DFT results

Crystal, System, Functional, Remark, ⁹¹Zr dipolar hyperfine term T (A∥ = a_iso + 2T) [MHz]
monoclinic ZrO2, "chlorine–oxygen complex (Cl_O–O_i), charge -2, spin 1/2, on the O site with 3 Zr at a mean 2.09 Å, about C1 symmetry, nucleus: Zr with 7 O at 2.05 to 2.28 Å, 5.63 Å from the atom with the most spin", r²SCAN on HSE06 geometries, "hardly checked against measurements for such a metal; the orbital term is left out, and may be large; the isotropic part lacks core polarization; in a test radical the isotropic part was over 25% off the all-electron value", 0.29